DFT results

At the HSE06 level, a (110) thin film of AgCl (silver chloride) (film thickness ~10 Å) shows an ionisation energy of 6.41 eV.
According to rVV10, the point defect Bi_Sn in Pt1 Se4 Sn1 [P3̄m1] (1 in every 4 substituted) has a length of lattice vector a of 3.918 Å, a cell parameter along the c axis of 10.97 Å, a mean distance between the dopant and its 6 nearest neighbours of 2.904 Å and a per-atom volume change ΔV/V0 of 0.450 %.
According to PBEsol, the (010) surface plane of C4 Hf1 Nb2 Ti1 [C2/m] (film thickness 6.3 Å) has a surface energy of 3.64 J/m2.
According to PBE, the (100) surface of GaAlWO6 [P-421m] (9.2 Å film) has an ionisation energy of 7.53 eV.
At the LAK level, a neutral As vacancy (site 6 of 6) in InGaAs2 [P1] (24-atom cell) shows a calculated energy separation between the highest filled and lowest empty states of 0.000 eV.
According to HSEsol, the neutral point defect V_Cd in Cd1 Cu2 O4 [I4₁/amd] (periodic cell with 28 atoms) has a total spin magnetic moment of the cell of 2 Bohr magnetons and a maximum local spin moment of 0.427 Bohr magnetons.
At the r2SCAN level, the neutral point defect V_Mo (6-fold site) in B2 Mo3 [P4/mbm] (30-site supercell, μ_Mo at the Mo-rich limit) (remark: doubtful: it includes the strain energy of another functional's geometry) shows a ΔEf of 2.67 eV.
At the PBEsol level, the point defect Fe_Mo in a sheet of MoS₂ (molybdenum disulfide) (1 in every 12 substituted) (remark: doubtful) shows a total spin magnetic moment of the cell of 2 Bohr magnetons.